First-principles data

Solute Os atoms in palladium silicide (Pd2Si) in P-62m (chemical-potential range limited by precipitation of the pure elements or by vacancies forming spontaneously, without other compounds as competing phases) was studied in PBEsol on r2SCAN geometries (remark: the same calculation in r2SCAN missed its lab check), where its Pd-rich equilibrium activation enthalpy of diffusion via V_Pd, with its most stable site as the zero of energy equals 3.14 eV and its Q (V_Pd mechanism, equilibrium, Si-rich, from the most stable site) equals 1.99 eV.

Ce-substituted Pca2₁ ZrO2, 12.5% of cation sites ((001) layer biaxially strained by +2%, one Zr28Ce4O64 quasirandom cell, no configurational averaging) was studied in r2SCAN+rVV10, where its mean Bader charge on Ce atoms equals 2.42 e.

A Sb atom (in C8H23OSb2Si2; bonded to O and Sb, and to O of the surface) of the adsorbed product of the step O-Sb(OEt)2* + Sb(SiMe3)3 → O-Sb(OEt)(Sb(SiMe3)2)* + SiMe3(OEt) (earlier: Sb(OEt)3 binds at O-H and loses OEt as EtOH) on silanol-terminated SiO2 (α-cristobalite, (101) face) with 4.9 single ≡Si–OH sites per nm² (surface concentration Γ = 0.61 nm⁻²) was studied in HSE06 ΔSCF on r2SCAN+rVV10 geometries (remark: its lab check passed, but had no case like this; its calibration, in a metal, may not carry over; the product may have lower forms; less sure, as electrons probably drifted into a level that the hole pulls down), where its Sb 3d5/2 core ionization energy (relative to the vacuum level of the surface with no adsorbate, calibrated using one experimental peak) equals 535.56 eV.

Within HSE06 ΔSCF on r2SCAN geometries, Ba on Hf's site next to Nb on Hf's site in monoclinic HfO2 in P21/c (charge -1, atom: Ba with 8 O at 2.36 to 3.36 Å, part of the defect) (remark: such values missed their lab check, which had only other elements) is found to have a Ba 3d core-level shift with respect to Ba_Hf in the -2 charge state of 0.34 eV.